rhombohedral ZrBi2CaO6 in #146 / r²SCAN / maximum harvesting FOM (e_31,f)²/(ε_0ε_r) 77.4 GPa
tetragonal C6H4MoN6O8Zn2 in #121 / r²SCAN+rVV10 and r²SCAN / maximum harvesting FOM (e_31,f)²/(ε_0ε_r) 0.26 GPa